Computed values

Fr<sub>2</sub>NaAl<sub>3</sub>F<sub>12</sub> (#166) by r2SCAN → hole mass (in the ab plane) 15 m_e, hole mass (along c) 34 m_e
NaPuAs<sub>2</sub>O<sub>7</sub> (#1) by r2SCAN → hole mass (along [10−1]) 5.0 m_e